DFT results

With DFT (PBEsol), we obtain for an isolated sheet of WSeTe (+1.2% in-plane biaxial strain) a lowest optical phonon frequency at Γ (imaginary shown as negative) of 139.2 1/cm.